Calculated properties

When intermetallic Hg3Sn (space group C2/m, no. 12) is calculated with PBEsol, the average distance d_avg from Hg to the 12 nearest atoms is 3.261 angstrom.